Simulation summary

InGaZnO4 in the amorphous phase, O atom (neighbours Ga at 1.89 Å (which has 4 O), Zn at 1.93 Å (4 O), In at 2.02 Å (4 O); 3.0 Å from the defect) at an O vacancy holding one H (charge 0; as H on metal; the missing O was bonded to 2 In, 1 Ga and 1 Zn; nearest metals In at 1.9 Å, In at 2.1 Å, Zn at 2.2 Å, Ga at 3.3 Å and Ga at 3.4 Å) by HSE06 on r2SCAN geometries (remark: not checked against measurements; a learned potential made the glass; it may ionize in a larger cell; this form is never the stable one in HSE06) → ¹⁷O isotropic hyperfine coupling constant -37.9 MHz, ¹⁷O hyperfine tensor eigenvalue closest to zero -27.2 MHz, ¹⁷O hyperfine coupling A_yy (intermediate-magnitude principal value) -27.6 MHz, principal value of A(¹⁷O) with the largest magnitude -58.9 MHz